DFT results

formula  symmetry  method  result
tetragonal MnZn2Ga  I4/mmm  DFT-r2SCAN  unscreened free-carrier plasma energy ħω_p 6.46 eV; smallest principal Drude plasma energy ħω_p 6.38 eV; lowest plasmon energy ħω_pl 14.32 eV; solar-weighted absorptance of an optically thick sample 32 %; luminous transmittance T_lum for a 10 nm thin film 15 %; spectral width of the hyperbolic regime 0.00 eV
hexagonal CaIn2  P63/mmc  DFT-r2SCAN  unscreened free-carrier plasma energy ħω_p 2.06 eV; smallest principal Drude plasma energy ħω_p 1.53 eV; lowest plasmon energy ħω_pl 11.53 eV; solar-weighted absorptance of an optically thick sample 41 %; luminous transmittance T_lum for a 10 nm thin film 10 %; spectral width of the hyperbolic regime 0.00 eV
orthorhombic Ti2PdPt3  Cmmm  DFT-r2SCAN  unscreened free-carrier plasma energy ħω_p 3.55 eV; smallest principal Drude plasma energy ħω_p 3.02 eV; lowest plasmon energy ħω_pl 11.34 eV; solar-weighted absorptance of an optically thick sample 41 %; luminous transmittance T_lum for a 10 nm thin film 15 %; spectral width of the hyperbolic regime 0.00 eV
Ca3RhGe3  Cmcm  DFT-r2SCAN  unscreened free-carrier plasma energy ħω_p 2.69 eV; smallest principal Drude plasma energy ħω_p 1.32 eV; lowest plasmon energy ħω_pl 14.60 eV; solar-weighted absorptance of an optically thick sample 52 %; luminous transmittance T_lum for a 10 nm thin film 27 %; spectral width of the hyperbolic regime 0.21 eV
monoclinic ZrTaS4  P2/m  r2SCAN+rVV10  unscreened free-carrier plasma energy ħω_p 3.39 eV; smallest principal Drude plasma energy ħω_p 1.08 eV; lowest plasmon energy ħω_pl 1.27 eV; optical transparency window width ΔE above the plasmon 0.21 eV; solar-weighted absorptance of an optically thick sample 63 %; luminous transmittance T_lum for a 10 nm thin film 40 %
cubic Ta3Ga2N  P4132  DFT-r2SCAN  unscreened free-carrier plasma energy ħω_p 1.92 eV; lowest plasmon energy ħω_pl 20.16 eV; solar-weighted absorptance of an optically thick sample 43 %; luminous transmittance T_lum for a 10 nm thin film 20 %; average interband contribution to Im(ε) in the 800–2500 nm range 51
tetragonal TaGa2Al  I-4m2  DFT-r2SCAN  unscreened free-carrier plasma energy ħω_p 2.19 eV; smallest principal Drude plasma energy ħω_p 1.94 eV; solar-weighted absorptance of an optically thick sample 49 %; luminous transmittance T_lum for a 10 nm thin film 16 %; average interband contribution to Im(ε) in the 800–2500 nm range 11
PaCuGe  P-6m2  DFT-r2SCAN  unscreened free-carrier plasma energy ħω_p 1.01 eV; lowest plasmon energy ħω_pl 15.84 eV; plasmonic quality factor −ε1/ε2 at 633 nm 0.01; solar-weighted absorptance of an optically thick sample 48 %; luminous transmittance T_lum for a 10 nm thin film 26 %; spectral width of the hyperbolic regime 0.00 eV
orthorhombic Li8La7Ge10  Cmmm  DFT-r2SCAN  unscreened free-carrier plasma energy ħω_p 1.76 eV; smallest principal Drude plasma energy ħω_p 1.01 eV; lowest plasmon energy ħω_pl 13.38 eV; solar-weighted absorptance of an optically thick sample 55 %; luminous transmittance T_lum for a 10 nm thin film 26 %; spectral width of the hyperbolic regime 0.00 eV
cubic NiRuZnAl  F-43m  DFT-r2SCAN  unscreened free-carrier plasma energy ħω_p 5.53 eV; lowest plasmon energy ħω_pl 19.59 eV; plasmonic quality factor −ε1/ε2 at 633 nm 0.01; solar-weighted absorptance of an optically thick sample 42 %; luminous transmittance T_lum for a 10 nm thin film 27 %; average interband contribution to Im(ε) in the 800–2500 nm range 22
tetragonal Ba2RhPtGa  P4/nmm  DFT-r2SCAN  unscreened free-carrier plasma energy ħω_p 2.23 eV; smallest principal Drude plasma energy ħω_p 1.12 eV; lowest plasmon energy ħω_pl 9.57 eV; solar-weighted absorptance of an optically thick sample 57 %; luminous transmittance T_lum for a 10 nm thin film 39 %; spectral width of the hyperbolic regime 0.00 eV
orthorhombic gadolinium monosilicide (GdSi)  Pnma  DFT-r2SCAN  unscreened free-carrier plasma energy ħω_p 1.93 eV; lowest plasmon energy ħω_pl 14.92 eV; solar-weighted absorptance of an optically thick sample 53 %; luminous transmittance T_lum for a 10 nm thin film 31 %; average interband contribution to Im(ε) in the 800–2500 nm range 23
rhombohedral trinickel tetraselenide (Ni3Se4)  R-3m  r2SCAN+rVV10  unscreened free-carrier plasma energy ħω_p 4.16 eV; smallest principal Drude plasma energy ħω_p 2.86 eV; lowest plasmon energy ħω_pl 20.43 eV; plasmonic quality factor −ε1/ε2 at 633 nm 0.80; solar-weighted absorptance of an optically thick sample 34 %; luminous transmittance T_lum for a 10 nm thin film 30 %
tetragonal Sr2Rh4CuSn3  P-4m2  DFT-r2SCAN  unscreened free-carrier plasma energy ħω_p 3.28 eV; smallest principal Drude plasma energy ħω_p 2.55 eV; lowest plasmon energy ħω_pl 12.51 eV; plasmonic quality factor −ε1/ε2 at 633 nm 0.19; solar-weighted absorptance of an optically thick sample 41 %; luminous transmittance T_lum for a 10 nm thin film 30 %
tetragonal Ba2CuAu3Sn4  P-4m2  DFT-r2SCAN  unscreened free-carrier plasma energy ħω_p 4.87 eV; smallest principal Drude plasma energy ħω_p 3.75 eV; lowest plasmon energy ħω_pl 11.28 eV; plasmonic quality factor −ε1/ε2 at 633 nm 0.26; solar-weighted absorptance of an optically thick sample 41 %; luminous transmittance T_lum for a 10 nm thin film 35 %
Y2Rh3Sb  P63/mmc  DFT-r2SCAN  unscreened free-carrier plasma energy ħω_p 2.64 eV; smallest principal Drude plasma energy ħω_p 2.05 eV; lowest plasmon energy ħω_pl 15.15 eV; solar-weighted absorptance of an optically thick sample 42 %; luminous transmittance T_lum for a 10 nm thin film 18 %; spectral width of the hyperbolic regime 0.00 eV
SrTiIr2Al  I-4m2  DFT-r2SCAN  unscreened free-carrier plasma energy ħω_p 3.26 eV; smallest principal Drude plasma energy ħω_p 2.93 eV; lowest plasmon energy ħω_pl 10.88 eV; solar-weighted absorptance of an optically thick sample 48 %; luminous transmittance T_lum for a 10 nm thin film 26 %; spectral width of the hyperbolic regime 0.00 eV
Ti3Ta2B6  Cmmm  DFT-r2SCAN  unscreened free-carrier plasma energy ħω_p 4.21 eV; smallest principal Drude plasma energy ħω_p 3.10 eV; lowest plasmon energy ħω_pl 22.39 eV; solar-weighted absorptance of an optically thick sample 46 %; luminous transmittance T_lum for a 10 nm thin film 24 %; spectral width of the hyperbolic regime 0.00 eV
trigonal TiTaN  P3m1  DFT-r2SCAN  unscreened free-carrier plasma energy ħω_p 3.37 eV; smallest principal Drude plasma energy ħω_p 3.13 eV; lowest plasmon energy ħω_pl 11.31 eV; solar-weighted absorptance of an optically thick sample 45 %; luminous transmittance T_lum for a 10 nm thin film 22 %; spectral width of the hyperbolic regime 0.00 eV
tetragonal Ni5Ga2Sn  I4/mmm  DFT-r2SCAN  unscreened free-carrier plasma energy ħω_p 4.47 eV; smallest principal Drude plasma energy ħω_p 4.24 eV; lowest plasmon energy ħω_pl 16.88 eV; plasmonic quality factor −ε1/ε2 at 633 nm 0.50; solar-weighted absorptance of an optically thick sample 38 %; luminous transmittance T_lum for a 10 nm thin film 34 %
hexagonal SrPt3Ag2  P6/mmm  DFT-r2SCAN  unscreened free-carrier plasma energy ħω_p 4.41 eV; smallest principal Drude plasma energy ħω_p 4.11 eV; plasmonic quality factor −ε1/ε2 at 633 nm 0.15; solar-weighted absorptance of an optically thick sample 40 %; luminous transmittance T_lum for a 10 nm thin film 22 %; spectral width of the hyperbolic regime 0.00 eV
hexagonal CaMg6Zr  P-6m2  DFT-r2SCAN  unscreened free-carrier plasma energy ħω_p 3.14 eV; smallest principal Drude plasma energy ħω_p 2.74 eV; lowest plasmon energy ħω_pl 11.52 eV; plasmonic quality factor −ε1/ε2 at 633 nm 0.29; solar-weighted absorptance of an optically thick sample 36 %; luminous transmittance T_lum for a 10 nm thin film 26 %
Cu3Au-type ZrIr3  -  DFT-r2SCAN  unscreened free-carrier plasma energy ħω_p 6.25 eV; lowest plasmon energy ħω_pl 13.76 eV; solar-weighted absorptance of an optically thick sample 40 %; luminous transmittance T_lum for a 10 nm thin film 23 %; average interband contribution to Im(ε) in the 800–2500 nm range 37
rhombohedral Ca3Pt7Cu2  R-3m  DFT-r2SCAN  unscreened free-carrier plasma energy ħω_p 3.43 eV; smallest principal Drude plasma energy ħω_p 2.60 eV; plasmonic quality factor −ε1/ε2 at 633 nm 0.36; solar-weighted absorptance of an optically thick sample 38 %; luminous transmittance T_lum for a 10 nm thin film 23 %; spectral width of the hyperbolic regime 0.00 eV
tetragonal TiCu5Ga2  P4/mmm  DFT-r2SCAN  unscreened free-carrier plasma energy ħω_p 4.43 eV; smallest principal Drude plasma energy ħω_p 4.24 eV; lowest plasmon energy ħω_pl 14.82 eV; solar-weighted absorptance of an optically thick sample 44 %; luminous transmittance T_lum for a 10 nm thin film 24 %; spectral width of the hyperbolic regime 0.00 eV
rhombohedral La7BiBr12  R-3m  r2SCAN+rVV10  unscreened free-carrier plasma energy ħω_p 1.95 eV; lowest plasmon energy ħω_pl 15.47 eV; solar-weighted absorptance of an optically thick sample 74 %; luminous transmittance T_lum for a 10 nm thin film 76 %; spectral width of the hyperbolic regime 0.00 eV; average interband contribution to Im(ε) in the 800–2500 nm range 7.3
orthorhombic CaGa2Al  Pnma  DFT-r2SCAN  unscreened free-carrier plasma energy ħω_p 3.48 eV; smallest principal Drude plasma energy ħω_p 1.98 eV; lowest plasmon energy ħω_pl 13.15 eV; solar-weighted absorptance of an optically thick sample 45 %; luminous transmittance T_lum for a 10 nm thin film 17 %; spectral width of the hyperbolic regime 0.19 eV
Sc6RhAg5  Cmmm  DFT-r2SCAN  unscreened free-carrier plasma energy ħω_p 4.47 eV; smallest principal Drude plasma energy ħω_p 3.96 eV; lowest plasmon energy ħω_pl 11.34 eV; plasmonic quality factor −ε1/ε2 at 633 nm 0.47; solar-weighted absorptance of an optically thick sample 41 %; luminous transmittance T_lum for a 10 nm thin film 54 %
ThPdAl  P-62m  DFT-r2SCAN  unscreened free-carrier plasma energy ħω_p 2.96 eV; smallest principal Drude plasma energy ħω_p 2.42 eV; lowest plasmon energy ħω_pl 14.52 eV; plasmonic quality factor −ε1/ε2 at 633 nm 0.08; solar-weighted absorptance of an optically thick sample 40 %; luminous transmittance T_lum for a 10 nm thin film 21 %
hexagonal Nb3SnB2  P63/mmc  DFT-r2SCAN  unscreened free-carrier plasma energy ħω_p 4.11 eV; smallest principal Drude plasma energy ħω_p 3.14 eV; lowest plasmon energy ħω_pl 19.64 eV; solar-weighted absorptance of an optically thick sample 47 %; luminous transmittance T_lum for a 10 nm thin film 22 %; spectral width of the hyperbolic regime 0.00 eV
orthorhombic La3Ag2Au9  Immm  DFT-r2SCAN  unscreened free-carrier plasma energy ħω_p 3.72 eV; smallest principal Drude plasma energy ħω_p 2.96 eV; lowest plasmon energy ħω_pl 22.86 eV; plasmonic quality factor −ε1/ε2 at 633 nm 0.53; solar-weighted absorptance of an optically thick sample 39 %; luminous transmittance T_lum for a 10 nm thin film 38 %
orthorhombic ordered Ba0.5Ca0.5Ge2  Immm  DFT-r2SCAN  unscreened free-carrier plasma energy ħω_p 4.76 eV; smallest principal Drude plasma energy ħω_p 2.79 eV; lowest plasmon energy ħω_pl 12.14 eV; solar-weighted absorptance of an optically thick sample 48 %; luminous transmittance T_lum for a 10 nm thin film 37 %; spectral width of the hyperbolic regime 0.00 eV